Computed values

Task: estimate the DD-PBE0 on HSE06 geometries result for P on the N site in 2H-aluminium nitride (charge +1, spin 1/2, about C3v symmetry, nucleus: Al with 4 N at 1.90 to 1.91 Å, 3.1 Å from the atom with the most spin) (remark: the isotropic part lacks core polarization).
Answer: a_iso(²⁷Al) 6.42 MHz and ²⁷Al dipolar hyperfine coupling b (A_∥ = a_iso + 2b) 0.21 MHz

Q: What does DD-PBE0 on HSE06 geometries give for Ge on the Al site next to a H interstitial in corundum (aluminium oxide) (charge +1, spin 1/2, about C1 symmetry, nucleus: Al with 6 O at 1.83 to 1.99 Å, 3.45 Å from the atom with the most spin) (remark: this charge is never the stable one; the isotropic part lacks core polarization)?
A: The a_iso(²⁷Al) is 11.6 MHz and the ²⁷Al dipolar hyperfine coupling b (A_∥ = a_iso + 2b) is 1.35 MHz.